r²SCAN+rVV10 run on a shorted capacitor of tetragonal (P4mm) KNbO3 (001) between Ni-ended NiAl(001) electrodes, 16 cation planes thick, ending in NbO2 below and KO above, CsCl-type NiAl strained to fit the film, abrupt single-domain model, polarized toward the top interface, planes counted from the interface that the polarization points away from (remark: not checked against measurements) finished: out-of-plane polar displacement of cations relative to anions in cation layer 1 = 0.11 Å, out-of-plane polar displacement of cations relative to anions in cation layer 2 = 0.12 Å, out-of-plane polar displacement of cations relative to anions in cation layer 3 = 0.15 Å, out-of-plane polar displacement of cations relative to anions in cation layer 4 = 0.11 Å, out-of-plane polar displacement of cations relative to anions in cation layer 5 = 0.15 Å, out-of-plane polar displacement of cations relative to anions in cation layer 6 = 0.10 Å
DD-PBE0 on HSE06 geometries run on monoclinic ZrO2 (P21/c), Nb on Zr's site next to Sr on Zr's site, charge -2, spin 1/2, about C1 symmetry, nucleus: Sr with 7 O at 2.29 to 2.48 Å, part of the defect, 3.34 Å from the atom with the most spin finished: CQ(⁸⁷Sr) = 40.8 MHz, spin density integrated over the atom's Voronoi cell = 0.000 electrons